First-principles data

PBEsol predicts that FrCsAgTlCl₆ (space group F-43m) has a lowest ω_opt(Γ) (< 0 if imaginary) of 38.67 cm⁻¹.

DD-RSH-CAM predicts that BaCF (space group C2/m) (ε_biax = -1.2% in the (001) plane) has a computed band gap of 6.7 eV.